{"formula": "ordered Sr0.75Ca0.25Mg2", "sg": "R3m", "xc": "r²SCAN", "average Sr Bader charge [e]": 1.18, "average Ca Bader charge [e]": 1.25, "average Mg Bader charge [e]": -0.60}